First-principles data

[r2SCAN+rVV10] hydroxylated α-Al2O3(0001) slab bearing 15.3 bridging OH per square nanometer of surface, band of the antisymmetric Mo-F stretch of F bonded to Mo (mixed with the Mo-O stretch of OH bonded to Mo; the higher in wavenumber of 2 such; one mode per cell) at the reacting site after the step O-MoF5* + H2O → O-MoF4(OH)* + HF (earlier: MoF6 binds at O-H and loses F as HF), simulation cell of 1.4 nm² (remark: not checked against measurements; the product may have lower forms; less sure, as it couples to atoms that were held): infrared intensity (per cell, field normal to the surface) = 14 km/mol
[DFT (r2SCAN)] amorphous In-Ga-O with In:Ga = 1:5, O atom (bonded to 1 In and 2 Ga; 3.25 Å from the defect) at an O vacancy holding one H (charge -1; as H on metal; the missing O was bonded to 1 In and 2 Ga; nearest metals Ga at 1.8 Å, In at 2.1 Å, Ga at 2.1 Å, Ga at 3.4 Å and Ga at 3.6 Å) (remark: such values missed their lab check; a learned potential made the glass; metals trap two of the electrons, and in HSE06 such forms are almost never as stable as charge +1): quadrupole coupling C_Q of ¹⁷O = 4.53 MHz, field-gradient asymmetry η = 0.25
[PBEsol on r2SCAN geometries] amorphous HfO2 with one added Y atom, net charge +3, mean of the cells (remark: not checked against measurements; a learned potential made the glass; a lower path may be missing; the glass settles at the lowest site, which raises the barrier): barrier to migrate 10 Å from its lowest site = 4.66 eV
[DFT (r2SCAN)] hexagonal Pd2Si [P-62m, #189], bound Cl–vacancy pair, with the vacancy on the Pd site,, lowest among symmetry-inequivalent Pd sites, Cl coordinated by 6 Pd + 5 Si, host Si relaxed off ideal positions, incl. vacancy formation, μ(Cl) from gaseous Cl2, μ(Pd) from elemental Pd (remark: not checked against measurements): solution energy (without zero-point energy) = 2.38 eV, solution energy (with zero-point energy) = 2.39 eV
[PBEsol ΔSCF on r2SCAN+rVV10 geometries] hydroxylated (-111) face of monoclinic-phase ZrO2 bearing 4.5 bridging OH groups per square nanometer, C atom (bonded to 2 C and S) of intact adsorbed PhSH, adsorbate coverage of 0.75 per nm² (remark: not checked against measurements; at best metastable, as a reacted form is lower): core-level C 1s binding-energy shift (relative to C bonded to 2 C and S in gaseous PhSH) = -0.70 eV
[LAK on r2SCAN geometries] amorphous In-Zn-O with In:Zn = 2:1, O atom (bonded to 4 Zn; 2.60 Å from the defect) at an O vacancy holding two H (charge 0; as two H on metals; the missing O was bonded to 2 In and 2 Zn; nearest metals Zn at 2.1 Å, In at 2.3 Å, In at 2.5 Å, In at 3.0 Å and Zn at 3.3 Å) (remark: such values missed their lab check; a learned potential made the glass; includes a lasting rearrangement of the glass): quadrupole coupling C_Q of ¹⁷O = 2.22 MHz
[DFT (r2SCAN)] wurtzite ZnO [P63mc, #186], point defect Cr(Zn), charge state +1, 3 unpaired electrons: displacement of Cr from the lattice site = 0.11 Å
[rev-vdW-DF2] clean Si(100)-p(2×2) with buckled dimers, band of the N-C stretch of CH3 bonded to N (mixed with the N-C stretch of CH2 bonded to C and N; rock of CH3 bonded to N; the higher in wavenumber of 2 such; one mode per cell) at the reacting site after the step Hf(NEtMe)4 → Hf(NEtMe)3* + NEtMe*, simulation cell of 1.2 nm² (remark: not checked against measurements; the product may have lower forms): infrared intensity (per cell, field normal to the surface) = 5.2 km/mol